crystal; symmetry; case; theory; remark; ionization energy [eV]
Cd₂OSe(110) surface; Cmc2₁, orthorhombic; 10.8-Å-thick slab; r2SCAN+D3(BJ)-ATM; doubtful: the cells may differ in a second way, such as a distortion that only some of them made, so their differences needn't come from the stated change; 5.76
Ba2Cu2O3; C2/m; (100) surface, 6.5 Å film; rVV10; -; 3.48